orthorhombic Mg3PAs (space group Pmm2), under biaxial strain of +2% in the (001) plane by PBEsol → total energy per atom referenced to zero strain 6.196 meV/atom, mean in-plane stress (negative in compression) 2.138 GPa
tetragonal NaAuF4 (space group I4/mcm), under biaxial strain of -1% in the (110) plane by PBEsol → total energy per atom referenced to zero strain 0.665 meV/atom, mean in-plane stress (negative in compression) -0.816 GPa
orthorhombic TiCoSi (space group Pnma), strained +2.4% in shear between [100] and [010] by PET-OMAD-S (machine-learned potential) → total energy per atom referenced to zero strain 2.927 meV/atom, shear stress τ 3.080 GPa
monoclinic NaVO2 (space group C2/m), under biaxial strain of +1.6% in the (100) plane by PET-OMat-S (machine-learned potential) → total energy per atom referenced to zero strain 2.896 meV/atom, mean in-plane stress (negative in compression) 2.686 GPa
α-Si3N4 (space group P31c), +1.6% uniaxial strain along [0001], other dimensions held by PET-OMAD-S+D3(BJ) (machine-learned potential) → total energy per atom referenced to zero strain 3.512 meV/atom, axial stress under uniaxial loading (tensile positive) 6.719 GPa
monoclinic ZrSi2N4 (space group Pm), under uniaxial strain of -2% in the [100] direction by PBE → total energy per atom referenced to zero strain 1.878 meV/atom, axial stress under uniaxial loading (tensile positive) -2.329 GPa
B1 TiC, (111)-plane biaxial strain: +3%, cell clamped out of plane by GFN1-xTB (tight binding) → total energy per atom referenced to zero strain 32.48 meV/atom, mean in-plane stress (negative in compression) 16.37 GPa
rhombohedral GeSb2Te4 (space group R-3m), (0001)-plane biaxial strain: +1%, cell clamped out of plane by PBEsol → total energy per atom referenced to zero strain 1.985 meV/atom, mean in-plane stress (negative in compression) 1.104 GPa
alpha-HFeO2, (001)-plane biaxial strain: +1.5%, cell clamped out of plane by CHGNet 0.3.0 (machine-learned potential) (remark: not the ground state) → total energy per atom referenced to zero strain 2.762 meV/atom, mean in-plane stress (negative in compression) 3.111 GPa
cubic InP (space group F-43m), strained +2.4% in shear between [110] and [001] by GFN1-xTB (tight binding) → total energy per atom referenced to zero strain 1.595 meV/atom, shear stress τ 0.807 GPa
Nb3MoCo12 (space group P4/mmm), +2% biaxial strain in the (001) plane by SevenNet-0 (machine-learned potential) → total energy per atom referenced to zero strain 4.923 meV/atom, mean in-plane stress (negative in compression) 3.063 GPa
Mg2Hg3Te5 (space group Imm2), +1.5% shear strain between [100] and [010] by PET-OMat-S+D3(BJ) (machine-learned potential) → total energy per atom referenced to zero strain 0.170 meV/atom, shear stress τ 0.102 GPa